Q: What does r²SCAN give for orthorhombic CuInZrS3 (space group Cmcm, #63)?
A: The G is 24 GPa and the tensile modulus is 60 GPa.

Task: estimate the r²SCAN result for TiMo2Ga2B4 (space group Immm).
Answer: total magnetic moment per atom 0.0 μB per atom

Q: What does r²SCAN give for hexagonal B10O9N4 (space group P-62m, #189)?
A: The calculated density is 1.83 g/cm3, the ΔE vs. competing phases is 22 meV atom⁻¹ and the cohesive energy is 6.75 eV/atom.

Q: What does HSE06 (on a learned potential's structures, which DFT didn't relax again where its forces were small, with any size correction from that potential's own relaxations, and in HSE06's lattice) give for rhombohedral Mg6CoO7 (space group R-3, #148) (ion: O, by: vacancy, directions: 1) (remark: here with no correction for the supercell's size)?
A: The Em(V_O) along the lowest-barrier path (HSE06) is 2.12 eV.

Task: estimate the optB86b-vdW result for triclinic Ga6SbIO14F2 (space group P1, #1).
Answer: total magnetic moment per atom 0.0 μB per atom

Task: estimate the r²SCAN result for orthorhombic SrO3 (space group Aea2, #41).
Answer: ΔHf -1.5 eV/atom

Task: estimate the r²SCAN result for Ti28Au12Si2C21 (space group P-1).
Answer: G 82 GPa and tensile modulus 214 GPa

Task: estimate the HSE06+D3 result for monoclinic Cs3LiAgCuTeS2 (space group P21/m, #11).
Answer: ΔHf -1.0 eV/atom

Q: What does PBEsol give for triclinic Sc7In3S12 (space group P-1, #2)?
A: The ΔHf is -1.6 eV/atom.

Q: What does r2SCAN+U+rVV10 give for trigonal MnReAsO7 (space group P-3, #147)?
A: The G is 37 GPa and the tensile modulus is 94 GPa.

Task: estimate the HSE06 result for K16Mo7O29 (space group Pm).
Answer: calculated band gap 3.0 eV

Task: estimate the r²SCAN result for Zr3Zn3N (space group Fd-3m).
Answer: V/N 16 A^3/atom